{"formula": "orthorhombic BaI2", "xc": "DFT-r2SCAN", "calculated band gap [eV]": 3.85}